Calculated properties

We ran r²SCAN+D3(BJ) on WCl4 [C2/m] and found that its W–neighbour distance averaged over the 7 closest atoms is 2.421 Å.